DFT results

compound, symmetry, case, functional, net moment [μB/atom]
tetragonal Li2MnCl4, I-42m, uud state, DFT-PBEsol, 0.24